Compound & Symmetry & System & Theory & Remark & Result \\
\hline
tetragonal O4SnZr & No. 119 & interstitial oxygen (O_i) diffusion, path: the easiest & r2SCAN on a learned potential's paths & - & E_mig 1.24 eV \\
ZnSe & - & Mn migration by the interstitial mechanism, zinc-blende, charge +1, unpaired electrons: 4 & r2SCAN & this method missed its lab check & E_m (3D) 0.37 eV \\
diamond-cubic carbon & - & vacancy-mediated arsenic diffusion on the carbon sublattice, q = -1 & HSE06 & r2SCAN's barrier changed by -0.77 eV from the smaller supercell to the larger, so it may not be converged in the cell's size; r2SCAN's value in the smaller cell, where this and the later corrections are taken, differs from the larger cell's by 0.47 eV; this method missed its lab check & E_m (3D) 8.66 eV \\
cubic lutetium stannate & No. 227 & lutetium vacancy (Va_Lu) diffusion, ion charge: 3, path: the easiest & r2SCAN on a learned potential's paths & - & E_mig 2.61 eV \\
rutile tin dioxide & No. 136 & interstitial carbon (C_i) diffusion, q = +4 & r2SCAN & - & migration barrier along [0 0 1] 1.00 eV; upper limit of the migration energy for three-dimensional diffusion 2.03 eV \\
zinc-blende ZnS & - & interstitial oxygen (O_i) diffusion, q = 0 & RPA+ on r2SCAN's orbitals & this method missed its lab check & E_m (3D) 1.47 eV \\
MgO & - & P migration by the interstitial mechanism, rock-salt, charge +3 & RPA+ on r2SCAN's orbitals & this method missed its lab check & E_m (3D) 1.97 eV \\
monoclinic hafnium oxide & No. 14 & interstitial tantalum (Ta_i) diffusion, q = +5 & HSE06 & - & migration barrier along [1 0 1] 2.35 eV \\